Calculated properties

crystal	symmetry	system	theory	remark	formation energy [eV]
Pt$_{6}$PdAl	P4/mmm, no. 123	neutral antisite Pt on the Al sublattice, 32-atom supercell, referenced to the pure elements	MACE-MPA-0 (machine-learned potential)	-	2.68
TiPd8	I4/mmm	neutral N interstitial, 27-atom cell, Pd-rich	r2SCAN	-	0.73
Cs$_{2}$PdH$_{4}$	P4$_{2}$/mnm, no. 136	neutral vacant Pd site, 28-atom supercell, referenced to the pure elements	MACE-MPA-0 (machine-learned potential)	doubtful	2.07
Sc3Ru2Pt	P-3m1	neutral Pt vacancy, 36-atom cell, from the pure elements	HSE06	doubtful: it includes the strain energy of another functional's geometry	4.20